DFT results

With r²SCAN, we obtain for monoclinic Ni3Rh2B2 (#12) an interband ε2 (3 eV) of 11 and an interband ε2 (5 eV) of 8.0.
With r²SCAN, we obtain for rhombohedral Lu3Pt4 (#148) an interband ε2 (0.5 eV) of 82, an interband ε2 (0.75 eV) of 55, an interband ε2 (1 eV) of 51, an interband ε2 (1.25 eV) of 36, an interband ε2 (1.5 eV) of 29 and an interband ε2 (2 eV) of 18.
With r²SCAN, we obtain for tetragonal Li2Ca2Ta3O10 (#139) an interband ε2 (0.5 eV) of 9.3, an interband ε2 (0.75 eV) of 1.6, an interband ε2 (1 eV) of 1.1, an interband ε2 (1.25 eV) of 0.57, an interband ε2 (1.5 eV) of 0.20 and an interband ε2 (2 eV) of 0.07.
With r²SCAN, we obtain for cubic LiPdPt6 (#225) an interband ε2 (0.5 eV) of 145, an interband ε2 (0.75 eV) of 71, an interband ε2 (1 eV) of 51, an interband ε2 (1.25 eV) of 39, an interband ε2 (1.5 eV) of 30 and an interband ε2 (2 eV) of 20.
Calculations on tetragonal La2MgPd4Al3 (#115) with r²SCAN yield an interband ε2 (0.5 eV) of 100, an interband ε2 (0.75 eV) of 52, an interband ε2 (1 eV) of 30, an interband ε2 (1.25 eV) of 22, an interband ε2 (1.5 eV) of 16 and an interband ε2 (2 eV) of 11.
With r²SCAN, we obtain for V8Al4C3N (P-3m1) an interband ε2 (0.5 eV) of 41, an interband ε2 (0.75 eV) of 27, an interband ε2 (1 eV) of 25, an interband ε2 (1.25 eV) of 20, an interband ε2 (1.5 eV) of 18 and an interband ε2 (2 eV) of 14.
Calculations on orthorhombic Ca4InSnN2 (#38) with r²SCAN yield an interband ε2 (3 eV) of 11 and an interband ε2 (5 eV) of 4.8.
Calculations on tetragonal NiAuZn (#107) with r²SCAN yield an interband ε2 (0.5 eV) of 71, an interband ε2 (0.75 eV) of 40, an interband ε2 (1 eV) of 28, an interband ε2 (1.25 eV) of 21, an interband ε2 (1.5 eV) of 15 and an interband ε2 (2 eV) of 12.
With r²SCAN, we obtain for Mg2NiSi2 (C2/m) an interband ε2 (0.5 eV) of 42, an interband ε2 (0.75 eV) of 31, an interband ε2 (1 eV) of 19, an interband ε2 (1.25 eV) of 17, an interband ε2 (1.5 eV) of 14 and an interband ε2 (2 eV) of 15.
With r²SCAN, we obtain for trigonal Ni2PtSn6 (#162) an interband ε2 (3 eV) of 15 and an interband ε2 (5 eV) of 5.5.
Calculations on tetragonal VMo5Cr4 (#123) with r²SCAN yield an interband ε2 (3 eV) of 29 and an interband ε2 (5 eV) of 14.
Calculations on tetragonal NiPdAu2 (#123) with r²SCAN yield an interband ε2 (0.5 eV) of 148, an interband ε2 (0.75 eV) of 82, an interband ε2 (1 eV) of 49, an interband ε2 (1.25 eV) of 35, an interband ε2 (1.5 eV) of 26 and an interband ε2 (2 eV) of 17.